{"compound": "Na2LiRhH6", "space_group": "P-3m1, no. 164", "method": "AM05", "me* [m₀]": 0.57}
{"compound": "BeCdSe2", "space_group": "Pmn21", "method": "DFT-r2SCAN", "me* [m₀]": 0.18}
{"compound": "Na2HgTe2", "space_group": "I4/mmm, no. 139", "method": "DFT-r2SCAN", "me* [m₀]": 0.28}
{"compound": "ordered Mg0.2Hg0.4Zn0.4Te", "space_group": "R3m, no. 160", "method": "MGGAC", "me* [m₀]": 0.13}